DFT results

gas-phase electron-impact dissociative ionization e + ZnHBr → ZnBr⁺ + H + 2e by ωB97M-V//ωB97X-D3(BJ) (remark: not checked against measurements) -> thermochemical onset at 0 K 12.01 eV
gas-phase dissociative electron attachment e⁻ + Ir(MeCp)(C4H6) → Ir(C4H6) + MeCp⁻, ligand: butadiene by PBE0-D3(BJ)//ωB97X-D3(BJ) (remark: not checked against measurements) -> thermochemical onset at 0 K 3.88 eV
fragmentation of an isolated SnH$_{2}$(CO) molecule into SnH$_{2}$⁻ and CO upon electron attachment by CCSD(T)//ωB97X-D3(BJ) (remark: not checked against measurements) -> thermochemical onset at 0 K -0.79 eV
SnF$_{2}$Cl⁻ + F dissociation channel of electron attachment to an isolated SnF$_{3}$Cl molecule by PBE0-D3(BJ)//ωB97X-D3(BJ) (remark: not checked against measurements) -> thermochemical onset at 0 K 0.39 eV
gas-phase dissociative ionization e⁻ + W(CO)5(NCMe) → W(CO)5⁺ + MeCN + 2 e⁻, NCMe: acetonitrile by PBE0-D3(BJ)//ωB97X-D3(BJ) (remark: not checked against measurements) -> thermochemical onset at 0 K 9.90 eV
reaction WO$_{2}$(g) + e⁻ → WO(g) + O⁻(g) by PBE0-D3(BJ)//ωB97X-D3(BJ) (remark: not checked against measurements; a ground state's spin is unsure) -> thermochemical onset at 0 K 5.38 eV
gas-phase ion-pair formation e⁻ + SiF3(NHMe) → SiF2(NHMe)⁺ + F⁻ + e⁻ by CCSD(T)//ωB97X-D3(BJ) (remark: not checked against measurements) -> thermochemical onset at 0 K 10.98 eV
ZrCl$_{2}$(NH$_{2}$)⁻ + Cl dissociation channel of electron attachment to an isolated ZrCl$_{3}$(NH$_{2}$) molecule by B2GP-PLYP-D3(BJ)//ωB97X-D3(BJ) (remark: not checked against measurements) -> thermochemical onset at 0 K 4.10 eV
the gas-phase ion-pair formation e⁻ + Se(iPr)Cl → Se(iPr)⁺ + Cl⁻ + e⁻ by CCSD(T)//ωB97X-D3(BJ) (remark: not checked against measurements) -> thermochemical onset at 0 K 7.70 eV
gas-phase dissociative electron attachment e⁻ + Me2C=CH2 → CH3CCH2⁻ + CH3, parent molecule: isobutene by PBE0-D3(BJ)//ωB97X-D3(BJ) (remark: not checked against measurements) -> thermochemical onset at 0 K 3.64 eV
gas-phase electron-impact dissociative ionization e + CrO$_{2}$Cl(NH$_{2}$) → CrO$_{2}$(NH$_{2}$)⁺ + Cl + 2e by B2GP-PLYP-D3(BJ)//ωB97X-D3(BJ) (remark: not checked against measurements) -> thermochemical onset at 0 K 12.54 eV
gas-phase dissociative electron attachment e⁻ + nBuSH → nPr + CH2SH⁻, parent molecule: 1-butanethiol by PBE0-D3(BJ)//ωB97X-D3(BJ) (remark: not checked against measurements) -> thermochemical onset at 0 K 2.92 eV